Calculated properties

compound; space group; system; method; remark; result
monoclinic ZnCd₂MgTe₄; Pm, no. 6; Al incorporated on the Zn sublattice (Al_Zn), 1/4 substitution; HSE06 hybrid DFT; doubtful; substitution energy E_sub 1.36 eV
tetragonal silicon diselenide; P-4m2, no. 115; sheet, 3L; HSE06+D3; -; CBM effective mass 0.24 mₑ